Computed values

- D022 HfGa3 [I4/mmm]: DFT (r2SCAN) bulk modulus 114 GPa
- SrSi$_6$N$_8$ [Imm2]: DFT (r2SCAN) bulk modulus 162 GPa
- Lu$_2$Se [P6$_3$/mmc]: DFT (PBEsol) bulk modulus 67 GPa
- NbCdO$_3$Cl [Pnma]: r2SCAN+rVV10 bulk modulus 66 GPa